Calculated properties

r²SCAN gives the (001) surface of MnIrBr6 (space group C2) a WF of 6.31 eV.
r²SCAN gives Be2Si2Sb3P (space group C2) a net spin moment of 0.00 Bohr magnetons per atom.
r²SCAN predicts that NaInSn2 (space group P212121) has a net spin moment of 0.00 Bohr magnetons per atom.
r²SCAN gives AgCuZnGeTe4 (space group I-4) an electronic part of the relative permittivity (ε_el) of 13.15, a lowest zone-center optical phonon frequency of 39 cm-1, a top of the phonon spectrum at Γ with the LO–TO correction applied of 223 cm-1 and a largest principal static dielectric constant of 15.8.
r²SCAN predicts that LiNbB4 (space group P6/mmm) has a net spin moment of 0.00 Bohr magnetons per atom.
r²SCAN predicts that Nb5Rh (space group Cmmm) has a second-largest principal plasma energy ħω_p as a fraction of the largest of 0.93, a planar-surface α_s of 30 %, a visible light transmission (VLT) at 10 nm film thickness of 17 %, a −ε_1/ε_2 at 633 nm of 0.55, a reflectance at 633 nm of 71 % and a polarization contrast in reflectance at 633 nm of 7 points.
Boltzmann equation in the hybrid HSE06 gives chalcopyrite LiGaTe2 (space group I-42d) a κ_C/(κ_P + κ_C) at room temperature (phonon BTE, HSE06) of 1.28 %, a κ_L,max/κ_L,min at room temperature (HSE06, BTE) of 1.42, a smallest principal value of the HSE06 BTE lattice thermal conductivity tensor at room temperature of 5.95 W m⁻¹ K⁻¹, a HSE06-BTE average phonon linewidth normalized by frequency at room temperature of 1.08 % and an average lattice thermal conductivity at room temperature (HSE06) of 6.8 W m⁻¹ K⁻¹.
the Boltzmann equation for a metal (r2SCAN, scaled by Ziman's formula, with PBEsol's spin-orbit correction) predicts that ThCoGe2 (space group Cmcm) has a phonon contribution to the resistivity at 77 K from Ziman's formula with the r2SCAN functional and any spin-orbit coupling (SOC) correction of 5.31 micro-ohm cm.
r²SCAN gives the (210) surface of Ca5Au2N4 (space group P4/ncc) (remark: may be polar) a specific surface energy of 0.98 J/m².
r²SCAN predicts that the (111) surface of BaPdGa6 (space group P4/mmm) has a WF of 3.67 eV.
anisotropic Eliashberg theory in r2SCAN gives CrB-type YSi a superconducting transition temperature from anisotropic Eliashberg theory in r2SCAN, including any correction for spin-orbit coupling of 0.0 K.
HSE06+D3 gives InGeTe3 (space group P-31m) an orientation-averaged phonon thermal conductivity at room temperature excluding phonon-isotope scattering (BTE with the HSE06 hybrid functional) of 1.65 W m⁻¹ K⁻¹.
perturbation theory (r2SCAN) predicts that Mg2SnGeP4 (space group I-4) has an ε_∞ (AMSET input) of 8.3.
r²SCAN gives CuCrVS4 (space group Imma) a second-largest principal plasma energy ħω_p as a fraction of the largest of 0.89, a planar-surface α_s of 66 %, a visible light transmission (VLT) at 10 nm film thickness of 49 %, a −ε_1/ε_2 at 633 nm of 0.00, a reflectance at 633 nm of 29 % and a polarization contrast in reflectance at 633 nm of 1 points.
Meep, on r2SCAN predicts that Y5Al2Te2 (space group Cmce) has a wire-grid polarisation extinction ratio for 365 nm light of 17.8 dB and a WGP transmission T (λ = 365 nm) of 67 %.
Boltzmann equation in r2SCAN+rVV10 gives Li2ZnGeO4 (space group Pc) a wave-like tunneling fraction of the lattice thermal conductivity at room temperature from the Boltzmann transport equation with r2SCAN of 1.57 %, a κ_L,max/κ_L,min at room temperature (r2SCAN, BTE) of 1.18, a smallest eigenvalue of the κ_L tensor at room temperature (r2SCAN-BTE) of 13.25 W m⁻¹ K⁻¹, an average phonon linewidth-to-frequency ratio at room temperature from the Boltzmann transport equation with r2SCAN of 1.02 % and an average κ_lat (r2SCAN+vdW, 300 K) of 14.14 W m⁻¹ K⁻¹.